We ran r2SCAN+rVV10 on Ni3Ag3Sn2 in R-3m, No. 166 and found that its density of states within about 0.2 eV of the Fermi level is 0.400 states/eV per atom.

When a (100)-oriented film of ScGeO (slab thickness of about 7 Å, indexed in the ordered cell, Sc atoms nearest the surface replaced with Bi) is calculated with GGA-PBEsol, the density of states within about 0.2 eV of the Fermi level is 0.257 states/eV per atom.

We ran GGA-PBEsol on a (001)-oriented ScIrO4 surface in P2_1/c, No. 14 (10.6 Å slab) and found that its density of states within about 0.2 eV of the Fermi level is 0.619 states/eV per atom.

When a (101)-oriented film of NbPd (roughly 9 Å in thickness, corresponding to a {111} face of the cubic parent) is calculated with r²SCAN, the density of states within about 0.2 eV of the Fermi level is 0.951 states/eV per atom.

We ran HSEsol on a (110)-oriented Mg4Cu5Zn surface in P4/mmm, No. 123 (6.5 Å slab) (remark: doubtful) and found that its density of states within about 0.2 eV of the Fermi level is 0.268 states/eV per atom.

We ran WC on a (110)-oriented TiNb surface in P4/mmm, No. 123 (9.7 Å slab) and found that its density of states within about 0.2 eV of the Fermi level is 1.569 states/eV per atom.

We ran r2SCAN+rVV10 on Co3CuAl4 in P4/mmm, No. 123 and found that its density of states within about 0.2 eV of the Fermi level is 0.338 states/eV per atom.

When a (110)-oriented HfZr2Ag surface in P4/mmm, No. 123 (4.4 Å slab) is calculated with r²SCAN, the density of states within about 0.2 eV of the Fermi level is 1.112 states/eV per atom.